First-principles data

bare W(110), reaction ethanedithiol → S* + C2H4* + S* + H* + H* (in which further bonds part too; ethanedithiol = 1,2-ethanedithiol), 1.13 nm² cell, gas at 10 Pa
functional: transition-state theory on rev-vdW-DF2//r2SCAN+rVV10
remark: this method missed its lab check on sticking probabilities; other bonds change too; the saddle covers only part of the step; the saddle may be that of another motion; with estimated vibrations
lg(r_net / s⁻¹) per site, competing pathways excluded, T = 150 °C: 4.4
lg(r_net / s⁻¹) per site, competing pathways excluded, T = 250 °C: 4.4
lg(r_net / s⁻¹) per site, competing pathways excluded, T = 350 °C: 4.3
lg(r_net / s⁻¹) per site, competing pathways excluded, T = 450 °C: 4.3

a-Si3N4 surface bearing 4.3 NH2 groups and 4.3 NH groups per nm², reaction N-H* + Si2Cl6 → N-SiCl3* + SiHCl3, 1.16 nm² supercell, gas pressure 10 Pa
functional: transition-state theory on r2SCAN+rVV10
remark: this method missed its lab check on sticking probabilities; a higher saddle may lie on the way; includes a surface proton's move; its edge-sharing tetrahedra may be unusually reactive; one patch of a glass that a learned potential made; the slab has a lower form; with estimated vibrations
lg(r_net / s⁻¹) per site, competing pathways excluded, T = 150 °C: 1.2
lg(r_net / s⁻¹) per site, competing pathways excluded, T = 250 °C: 0.6
lg(r_net / s⁻¹) per site, competing pathways excluded, T = 350 °C: 0.2
lg(r_net / s⁻¹) per site, competing pathways excluded, T = 450 °C: 0.0

amorphous SiO2 with 4.1 × 10¹⁴ F atoms/cm², reaction BuSH → SBu* + H* (by S-H scission, opening one of the surface's Si-O bonds; BuSH = butanethiol), 1.45 nm² supercell, gas pressure 10 Pa
functional: transition-state theory on HSE06-D3(BJ)//r2SCAN+rVV10
remark: r2SCAN+rVV10 missed its lab check on sticking probabilities; an unconfirmed saddle; one patch of a glass that a learned potential made; the product can fall back, so it assumes a further step that takes 1 s; the slab has a lower form; with estimated vibrations
lg(r_net / s⁻¹) per site, competing pathways excluded, T = 150 °C: -12.8
lg(r_net / s⁻¹) per site, competing pathways excluded, T = 250 °C: -11.2
lg(r_net / s⁻¹) per site, competing pathways excluded, T = 350 °C: -11.5
lg(r_net / s⁻¹) per site, competing pathways excluded, T = 450 °C: -11.7

Ru(0001) (clean surface), reaction Hf(OtBu)4 → Hf(OtBu)3* + OtBu* (Hf(OtBu)4 = tetrakis(tert-butoxo)hafnium) at a full inhibitor layer of pyridine (bound by pyridine → pyridine*; 2.5 per nm²), less one molecule per cell,, 1.57 nm² supercell, gas pressure 10 Pa
functional: transition-state theory on optB88-vdW//r2SCAN+rVV10
remark: not checked against measurements; from a constrained structure, not a true saddle; the product can fall back, so it assumes a further step that takes 1 s; with estimated vibrations
lg(r_net / s⁻¹) per site, competing pathways excluded, T = 150 °C: -4.0
lg(r_net / s⁻¹) per site, competing pathways excluded, T = 250 °C: -6.6
lg(r_net / s⁻¹) per site, competing pathways excluded, T = 350 °C: -8.3